With PBEsol ΔSCF on r²SCAN+rVV10 geometries, we obtain for a surface Hf atom (bonded to 4 O and 2 H; 0.8 Å below the adsorbate-free surface's top heavy atom) beside reacted Si2H6 (split into H5Si2 (on Hf and O) and H (on Hf)) on pristine monoclinic HfO2(001) (surface coverage 0.95 nm⁻²) (remark: its lab check passed, but had no case like this; the surface is metastable, as it has a lower form; its calibration, in a metal, may not carry over; other products may be lower; less sure for a transition metal in a compound) a core-level Hf 4f7/2 binding energy (from the vacuum level of the adsorbate-free surface, calibrated to one measured line) of 21.60 eV.